Calculated properties

the reaction Rh(C2H4)2(acac)* → Rh(C2H4)(acac)* + C2H4* on Rh(111) precovered with 10.2 O per nm², 1.57 nm² cell, acac: acetylacetonate / harmonic transition-state theory on RPBE//rev-vdW-DF2 (remark: any barrier to entering the layer is left out; may be too fast, as any rise to the separated fragments isn't counted) / log10 of the reactive sticking probability at 300 °C, assuming no blocking by the layer: -13.0
the aqueous oxidation of the Si-C bond of Si(OSiH3)(OH)2-CH3 (a cluster model of a low-k organosilicate) by HO2⁻, 3 further explicit waters, etchant at 1 mol/L, multistep oxidation / LC-ωPBE-D3(BJ)/SMD//B3LYP-D4 (remark: this method missed its lab check) / Δ‡G at 25 °C (greatest increase from the reactants or any preceding local minimum): 158.9 kJ mol⁻¹ / log10 of the Eyring rate constant per bond (s⁻¹) at 25 °C and 1 M etchant: -15.0
gaseous C2F5, name: pentafluoroethyl radical / binary-encounter-Bethe (BEB) theory on G0W0 levels//ωB97X-D3(BJ) (remark: not checked against measurements) / electron impact energy at maximum σ_ion: 118 eV
P42/nmc Hf0.5Zr0.5O2 containing 6.25 cation% La, compensating O vacancies on 1.56% and further uncompensated O vacancies on 1.56% of the O sites, fully relaxed, single Hf15Zr15La2O62 SQS / r²SCAN+rVV10 (remark: the tetragonal cell is distorted, and is tetragonal only on average) / volume per cation: 33.86 Å³
bare cubic TaN(100), distorted, surface Ta atom (bonded to 5 N, and to S of the adsorbate; 0.6 Å below the adsorbate-free surface's top heavy atom) beside intact adsorbed MeSH, coverage 0.65 per nm² / r²SCAN ΔSCF on r²SCAN+rVV10 geometries (remark: its lab check passed, but had no case like this; the thin slab distorts; the surface is metastable, as it has a lower form; the slab is probably too thin, so it may be 0.4 eV off) / Ta 4f7/2 BE shift from the substrate signal: -0.14 eV / initial-state Ta 4f7/2 chemical shift referenced to the substrate signal: -0.24 eV / final-state component of the Ta 4f7/2 CLS (referenced to the substrate line): 0.10 eV
amorphous In-Ga-O with In:Ga = 1:5, Ga atom (bonded to 4 O; 3.38 Å from the defect) at an O vacancy (charge 0; the missing O was bonded to 1 In and 2 Ga; nearest metals Ga at 1.5 Å, In at 1.8 Å, Ga at 2.3 Å, Ga at 3.2 Å and Ga at 3.4 Å) / r²SCAN (remark: not checked against measurements; a learned potential made the glass; with the core hole its sign may differ) / initial-state Ga 1s core-level binding energy shift relative to the Ga average in the defect-free film: -0.11 eV / initial-state Ga 1s core-level shift (CLS) from the same atom's binding energy in the pristine structure: -0.01 eV
Mo adatom on bare GaAs(110) / HSE06//r²SCAN+rVV10 (remark: the same calculation in r2SCAN+rVV10 missed its lab check on barriers; the adatom is metastable, as it's lower once it enters or rearranges the surface; it may sink or react before it hops; it lies within the top layers, so is no ordinary adatom; assumes that the spin changes freely along the path; functionals disagree on its spin) / adatom migration barrier for hopping in the most favorable direction: 0.759 eV
Ti2AlN (space group P6_3/mmc), Sb_i center / optB86b-vdW on r²SCAN geometries (remark: not checked against measurements; it pushes an atom of Al off its site) / dissolution energy of Sb, referenced to bulk Sb: 2.14 eV
(110) ZnF2 surface, reaction Zn* + 2 F* + NMe3(g) → Zn vacancy + ZnF2(NMe3)(g) at a top Zn atom (originally bonded to 5 F), 1.65 nm^2 surface supercell / HSE06-D3(BJ)//r²SCAN+rVV10 (remark: not checked against measurements) / energy of the overall reaction per atom removed: 2.55 eV
CH3Br adsorbate on a Mo/Si-terminated (110) slab of tetragonal MoSi2 / optB88-vdW//rev-vdW-DF2 (remark: the same calculation in rev-vdW-DF2 missed its lab check) / E_ads (negative if bound): -0.86 eV / formation energy taking CH4(g), HBr(g) and H2(g) as reference states: -0.13 eV
amorphous Ga-Zn-O with Ga:Zn = 1:5, O atom (bonded to 1 Ga and 2 Zn at 1.85 to 1.98 Å), defect-free, melt-quenched sample 6 / HSE06 on r²SCAN geometries (remark: such values missed their lab check; a learned potential made the glass) / electric quadrupole coupling constant C_Q of the O-17 nucleus: 4.27 MHz
Ir36Ta24N40 as a non-crystalline solid, generated by melt quenching / GGA-PBEsol (remark: some light atoms bonded to each other; its elements have begun to separate, so it may depend on the cell's size; not fully relaxed; a learned potential made the glass) / minimum Ta–Ta pair distance r_min: 2.89 Å / minimum Ta–Ir interatomic distance: 2.53 Å / minimum Ta–N interatomic distance: 1.85 Å / minimum Ir–Ir pair distance r_min: 2.43 Å / minimum Ir–N interatomic distance: 1.88 Å / minimum N–N pair distance r_min: 1.12 Å